Q: What does r2SCAN give for tetragonal Sc3Ru2 intermetallic [#139]?
A: The density of states at the Fermi energy is 0.48 per eV per atom.

Task: estimate the r2SCAN result for rhombohedral Ca3NiPd2Pt6 intermetallic [#166].
Answer: density of states at the Fermi energy 0.52 per eV per atom

Q: What does r2SCAN give for cubic Pa2Ir6B (protactinium iridium boride) [#225]?
A: The density of states at the Fermi energy is 0.47 per eV per atom.

Task: estimate the r2SCAN result for tetragonal NaPt2Ga2 intermetallic [#127].
Answer: density of states at the Fermi energy 0.25 per eV per atom

Q: What does r2SCAN give for PaFeAsN [P4/nmm]?
A: The density of states at the Fermi energy is 0.20 per eV per atom.

Task: estimate the r2SCAN result for tetragonal Sr2Pd4Ga3Sn intermetallic [#115].
Answer: density of states at the Fermi energy 0.44 per eV per atom

Q: What does r2SCAN give for orthorhombic Ca2Pt2As (calcium platinum arsenide) [#71]?
A: The density of states at the Fermi energy is 0.16 per eV per atom.

Task: estimate the r2SCAN result for tetragonal Pd2Cu5Au intermetallic [#139].
Answer: density of states at the Fermi energy 0.29 per eV per atom

Q: What does r2SCAN give for tetragonal LaPtInGa2 intermetallic [#129]?
A: The density of states at the Fermi energy is 0.38 per eV per atom.

Task: estimate the r2SCAN result for orthorhombic VRh5Ir6 intermetallic [#71].
Answer: density of states at the Fermi energy 0.96 per eV per atom

Task: estimate the r2SCAN result for Sc8RhSn2 [Immm].
Answer: density of states at the Fermi energy 0.68 per eV per atom

Q: What does r2SCAN give for cubic Zn13In intermetallic [#226]?
A: The density of states at the Fermi energy is 0.18 per eV per atom.

Task: estimate the r²SCAN+rVV10 result for monoclinic Y3PtTe (yttrium platinum telluride) [#11].
Answer: density of states at the Fermi energy 0.65 per eV per atom

Task: estimate the r²SCAN+rVV10 result for Ta2RhSe6 [C2/m].
Answer: density of states at the Fermi energy 0.30 per eV per atom

Task: estimate the r2SCAN result for Ag9ZnAl2 [P4/mmm].
Answer: density of states at the Fermi energy 0.28 per eV per atom

Q: What does r2SCAN give for trigonal Sr2PdAl6 intermetallic [#164]?
A: The density of states at the Fermi energy is 0.42 per eV per atom.